| Crystal | Space group | System | Functional | Remark | Result |
|---|---|---|---|---|---|
| CoNiCl6 | P-31m, trigonal | +3% axial strain in the [0001] direction | DFT-LDA | doubtful: the average over energy may be far from the value at the Fermi level itself, and can even change the other way | electronic density of states near the Fermi level (within about 0.2 eV) 0.534 states/eV per atom |
| SrRu2Pb2 | I4/mmm, tetragonal | in the SrRu2Ge2 lattice | MS2 | - | electronic density of states near the Fermi level (within about 0.2 eV) 0.524 states/eV per atom |
| RuOCl2 | Immm, orthorhombic | under 2 GPa | HSE06+D3(BJ) | - | electronic density of states near the Fermi level (within about 0.2 eV) 0.186 states/eV per atom; average Fermi velocity 9.368 10⁵ m/s |
| La2Pd3Au4 | Fmmm, orthorhombic | -3% equibiaxial strain in (100) | SOGGA | - | electronic density of states near the Fermi level (within about 0.2 eV) 0.409 states/eV per atom |